Within r2SCAN meta-GGA, a periodically ordered alloy containing 1 Ge_Al per 8 Al lattice sites in AlN (P6_3mc) (wurtzite structure, neutral Al7GeN8 cell of symmetry P3m1) (remark: good to about 1 Å³) is found to have a ΔV per Ge atom vs. the undoped host of 6.0 Å^3.